Simulation summary

tetragonal ordered Cd0.6Hg0.4S0.6Te0.4 [I-4m2] by GGA-PBEsol (remark: without LO-TO splitting) → highest-frequency Γ mode without LO–TO splitting 259 1/cm